Calculated properties

Within r2SCAN+rVV10, ordered Mg0.5Hg0.5Te in I-42d is found to have a volume per atom of 34.0 A^3/atom.

ScSb3S6 in Pmn2_1 was studied in r2SCAN+rVV10, where its ΔEf equals -0.75 eV/atom.